compound & space group & theory & result \\
\hline
monoclinic C2H5N3OS & P2_1/c, monoclinic & r2SCAN+rVV10 & shortest H–N bond length 1.01 Å; shortest C–H bond length 1.10 Å; shortest C–O bond length 1.23 Å; shortest C–N bond length 1.32 Å; shortest C–S bond length 1.70 Å \\
triclinic WRh4Pt7 & P-1, triclinic & DFT-r2SCAN & shortest Pt–Pt distance 2.71 Å; shortest Rh–Pt bond length 2.71 Å; shortest W–Pt bond length 2.71 Å \\
triclinic Rb2MnGeI6 & P1, triclinic & r2SCAN+U+rVV10 & shortest Mn–I bond length 2.67 Å; shortest Ge–I bond length 2.70 Å; shortest Rb–I bond length 3.55 Å \\
tetragonal ZnCrN2 & I-42d, tetragonal & DFT-r2SCAN & shortest Cr–N bond length 1.86 Å; shortest Zn–N bond length 2.03 Å \\